Simulation summary

When cubic SrTiO3 (Pm-3m) with Nb/(Nb+Ti) = 6.25% (1.0×10²¹ cm⁻³) (neutral dopants arranged periodically, fixed undoped r2SCAN cell, without spin-orbit interaction) is calculated with HSE06 on r²SCAN geometries (remark: not checked against measurements; forms that distort the whole host were lower), the mean position above Ev of the Nb d level in the conduction band is 6.04 eV, the Nb d-band minimum in the conduction band (relative to EV) is 6.04 eV, the maximum energy of the Nb d band within the conduction band (VBM = 0) is 6.04 eV, the electron occupancy of the resonant Nb d level in the CB is 0.0 % and the Nb character of the Nb d level in the conduction band is 34 %.